## oxygen interstitial (O_i) in amorphous InGaZnO4, site giving a peroxo group in the 0 state, bound through one O to two In at 2.16 and 2.40 Å and through the other to Ga at 1.86 Å and In at 2.24 Å
HISS results
remark: a learned potential made the glass; not checked against measurements, and a related check on crystals missed; one site in one model
charge-state transition level (0/2-) under the CBM: 1.74 eV
charge-state transition level (0/2-) referenced to the VBM: 1.53 eV

## La on Ru's site in a stack of amorphous HfO2 between Ru(0001) electrodes, 1.0 Å from the electrode's outer plane at interface 1, at a site bonded to 1 Hf + 9 Ru, 10.5×10¹³ per cm²
r2SCAN meta-GGA results
remark: one site in one model; the defect moves or rebonds away from this site; not checked against measurements
formation energy at the electrode Fermi level, referenced to dhcp La and hcp Ru: -0.10 eV

## amorphous mixed oxide of indium, gallium and zinc in the atomic proportions 1:1:2, O atom (bonded to 1 In and 2 Zn at 1.91 to 2.14 Å), pristine structure from quench run 4
r2SCAN with semicore states results
remark: such values missed their lab check; a learned potential made the glass
electric quadrupole coupling constant C_Q of the O-17 nucleus: 2.81 MHz

## Al2O3 (amorphous, F coverage 7.2 nm⁻²), etch step *AlF2 + HCl(g) → *AlF2-Cl + H (on 1 O) (HCl splitting its H-Cl bond), Al site with initial bonds d(Al–F) = 1.65 and 1.72 Å, d(Al–O) = 1.79 and 1.82 Å, A_cell = 1.11 nm²
r2SCAN+rVV10 results
remark: one patch of a glass that a learned potential made; one site of one small amorphous model; the surface is metastable, as it has a lower form; charges from the smooth valence density
Bader charge of the reacting O atom at the transition state: -1.59 e
Bader charge of the reacting Al atom at the transition state: 2.51 e
Bader charge of the reacting Cl atom at the transition state: -0.48 e
Bader charge of the reacting H atom at the transition state: 0.43 e

## wurtzite GaN in P63mc, interstitial Rh, net spin 2 μB at charge +1 and 1 μB at charge 0
r2SCAN meta-GGA results
remark: the carrier changes its orbital on the way; one vibration describes it poorly; from an extrapolated curve; such barriers missed their lab check, and real ones can be far lower
classical activation energy for electron capture at charge +1, from the CC diagram: 0.41 eV
classical barrier for hole capture at charge state 0 (configuration-coordinate diagram): 0.39 eV

## aqueous cleavage of the Si-Si bond of Si(NH2)3-SiH3 (a cluster model of silicon-rich nitride) by HF, 3 extra explicit H2O, [etchant] = 1 M, associative pathway
ωB97M-V/SMD//B3LYP-D4 results
remark: this method missed its lab check
ΔE_elec of the reactant complex vs. separated reactants: -59.1 kJ/mol
electronic energy of TS1 (Si–O bond formation) relative to the isolated reactants: -35.3 kJ/mol
relative electronic energy of the first intermediate (adduct, separated reactants = 0): -68.5 kJ/mol
ΔE_elec of transition state TS2 (2-fold H transfer) vs. separated reactants: -48.9 kJ/mol
electronic energy change on forming the second intermediate (an adduct) from the isolated reactants: -74.9 kJ/mol
third transition-state electronic energy for 2 hydrogen transfers, referenced to infinitely separated reactants: -60.3 kJ/mol

## gas-phase dissociative electron attachment e⁻ + Mo(NtBu)(NH2)2 → Mo(NtBu)(NH2) + NH2⁻
ωB97M-V//ωB97X-D3(BJ) results
remark: not checked against measurements; a ground state's spin is unsure
thermochemical threshold at 0 K: 2.83 eV

## Cu(100) surface alloy with 25 at.% Ta in the outermost layer
RPBE results
remark: the added element's arrangement is assumed
work function φ: 4.11 eV